amorphous Al2O3 bearing 7.2 OH groups per square nanometer, Zn atom (in C2H5Zn; bonded to C, and to 2 O of the surface) of the adsorbed product of the step O-H* + ZnEt2 → O-ZnEt* + C2H6, adsorption density 0.90 nm⁻² by r2SCAN+rVV10 (remark: one small patch, and a learned potential made the glass; the surface is metastable, as it has a lower form; the product may have lower forms) => bond length Zn-C 1.93 Å, shortest bond length Zn-O (to the surface) 1.93 Å, longest bond length Zn-O (to the surface) 1.98 Å, height above the adsorbate-free surface's top heavy atom -0.3 Å